DFT results

## anatase TiO2 with 1 Al for Ti and 1 interstitial H in 16 formula units, lowest arrangement found, stress-free, space group P1, the ideal anatase cell's axes a ≤ b
DFT-PBEsol results
remark: not checked against measurements; includes local shifts around the defects
mean Ti polar displacement along the a axis: 0.009 Å
mean Ti polar displacement along the b axis: 0.009 Å
mean Ti polar displacement ⟨uc⟩: 0.017 Å
P_ionic from formal oxidation states: 2.7 μC/cm2

## (Ca, Si)-codoped w-AlN with Ca on 8.33% and Si on 8.33% of cation sites, (0001) film, in-plane biaxial strain +3%, a single quasi-random Al40Ca4Si4N48 configuration
r2SCAN+rVV10 results
remark: not checked against measurements
piezoelectrically stiffened longitudinal sound velocity along the c axis: 9.93 km s⁻¹

## initially bare RuO2(110) with 7.7 O per nm² removed and 2 Cl put in place of each, reaction O(surface) + 2 HCl(g) → 2 Cl(surface) + H2O(g), 1.18 nm² surface cell
r2SCAN+rVV10 results
remark: not checked against measurements; a rebuilt layer, which a real surface needn't reach; its electronic state is in doubt
integral reaction energy at this coverage, averaged from zero coverage: -1.16 eV
avg. reaction energy, initial coverage 3.4 nm⁻², final coverage as stated: -0.33 eV

## formation of NiH(SiH3)(PF3)3 from Ni(PF3)3 and SiH4 by gas-phase oxidative addition
transition-state theory with Eckart tunneling on PW6B95-D3(BJ)//ωB97X-D3(BJ) results
remark: the same calculation in ωB97M-V missed its lab check on rates; part of the path wasn't followed, so the barrier may be higher; needs a change of spin, so may be far slower; may be far slower at low pressure; a path in another spin may be far faster
log₁₀ k∞ at 100 °C (triplet PES, k∞ in cm³ molec⁻¹ s⁻¹): -36.8
log₁₀ k∞ at 200 °C (triplet PES, k∞ in cm³ molec⁻¹ s⁻¹): -31.6
log₁₀ k∞ at 300 °C (triplet PES, k∞ in cm³ molec⁻¹ s⁻¹): -28.2
log₁₀ k∞ at 400 °C (triplet PES, k∞ in cm³ molec⁻¹ s⁻¹): -25.8

## acetylacetone (enol) adsorbed on Si(100)-(2×1), with one Cl on each dimer atom, 0.85 intact molecules per nm²
RPBE-D3//r2SCAN+rVV10 results
remark: not checked against measurements
adsorbate binding energy Eb (more negative = stronger binding): -0.35 eV

## HfCp(NMe2)3 adsorbed on α-cristobalite SiO2(101) with 2.4 OSiMe3 and 2.4 OH per nm², 0.61 intact molecules per nm²
rev-vdW-DF2//r2SCAN+rVV10 results
remark: not checked against measurements; distant slab atoms move, so it may depend on the cell's size; one of several forms of this termination
adsorbate binding energy Eb (more negative = stronger binding): -0.65 eV

## Ru(0001) slab with an ordered (2×2) overlayer of O adatoms in threefold hcp positions (¼ monolayer), S atom (bonded to H and C, and to Ru of the surface; donating an H bond to O) of intact adsorbed HexSH, areal coverage of 0.99 per square nanometer
r2SCAN+rVV10 results
sulfur–hydrogen bond length: 1.35 Å
sulfur–carbon bond length: 1.83 Å
bond length between adsorbate S and surface Ru: 2.40 Å
H···acceptor distance of the hydrogen bond donated to O: 2.21 Å
vertical offset Δz from the highest non-H atom of the pre-adsorption surface: 1.2 Å

## aqueous [SnCl2(OH)2(H2O)2] complex, singlet state, octahedral geometry
B3LYP-D4/C-PCM with 12 explicit outer waters results
d_avg(Sn–Cl): 2.462 Å
mean Sn–O(hydroxido) bond length: 2.038 Å
mean Sn–O(H2O) bond length: 2.183 Å
total number of HBs donated to the outer solvating waters: 6
H-bond count with outer waters (solute as acceptor): 5

## Al2Sc in Fd-3m, #227, nitrogen interstitial (N_i)
r2SCAN + defect scattering theory results
remark: not checked against measurements
residual resistivity increase per at.% of defects, dilute limit: 24.7 μΩ cm per at.%

## electron attachment to an isolated Hf(OH)3 molecule with dissociation into neutral Hf(OH)2 and the OH⁻ anion
CCSD(T)//ωB97X-D3(BJ) results
remark: not checked against measurements
thermodynamic energy threshold E_thr at 0 K: 3.56 eV

## amorphous ternary oxide containing indium and gallium in a mole ratio of 1 to 1, In atom (bonded to 5 O; 3.04 Å from the defect) at interstitial H (charge +1; as a hydroxyl; nearest metals In at 2.7 Å, In at 2.7 Å, In at 2.9 Å, Ga at 2.9 Å and In at 3.0 Å)
DFT (r2SCAN) results
remark: such values missed their lab check, which had only other elements; a learned potential made the glass
¹¹⁵In nuclear quadrupole coupling constant (C_Q): 259 MHz
asymmetry parameter η of the electric field gradient tensor: 0.59

## Rh in Fm-3m, #225, under uniaxial strain perpendicular to (111), in-plane lattice parameters fixed
DFT (r2SCAN) results
remark: run without spin, though a magnetic state lies lower at the highest stress; past the first instability in r2SCAN
Cauchy stress at 12% tensile strain: 37.0 GPa
Cauchy stress at 15% tensile strain: 39.8 GPa
Cauchy stress at 18% tensile strain: 41.1 GPa
Cauchy stress at 21% tensile strain: 41.3 GPa
Cauchy stress at 24% tensile strain: 40.8 GPa
Cauchy stress at 27% tensile strain: 39.6 GPa

## unsupported (-111) nanosheet comprising 5 cationic layers of m-ZrO2 (P21/c), both in-plane lattice parameters strained by +3%, bare faces
r2SCAN+rVV10 results
remark: this method missed its lab check
Δd_1,2/d_bulk (cation layers counted from the surface, average of both surfaces): 0.2 %
Δd_2,3/d_bulk (cation layers counted from the surface, average of both surfaces): -0.2 %

## diffusion of the W vacancy along the (114)[1-10] symmetric tilt grain boundary in C11b WSi2
DFT (r2SCAN) results
remark: not checked against measurements
barrier height for diffusive migration along [1-10]: 3.50 eV
barrier height for diffusive migration along [22-1]: 3.50 eV
lowest activation energy for migration along the boundary minus that in the bulk: -2.91 eV
migration barrier in the easiest direction minus the bulk's, plus the segregation energy: -4.39 eV

## SiCl2OCH(CH2N(CH3)2)(CH3) adsorbed on the nickel-terminated (100) surface of δ-phase Ni2Si (indexed with b < a < c)
RPBE//rev-vdW-DF2 results
remark: the same calculation in rev-vdW-DF2 missed its lab check
formation energy (against CH4(g), NH3(g), H2O(g), SiH4(g), HCl(g) and H2(g)): 2.82 eV

## pseudomorphic Zr on bare TaC(100)
DFT-PBEsol results
remark: the same calculation in r2SCAN+rVV10 missed its lab check on wetting
energy per atom to add ML 1, referenced to strain-free bulk metal (negative if wetting): -0.38 eV
energy cost per atom of growing monolayer 2 from strain-free bulk metal: 0.01 eV
energy cost per atom of growing monolayer 3 from strain-free bulk metal: -0.02 eV
Δγ = (EML/sub − E_sub − N E_bulk)/A: -0.62 J/m2
energy released per atom on forming the first monolayer from free gas-phase atoms (positive if exothermic): 7.17 eV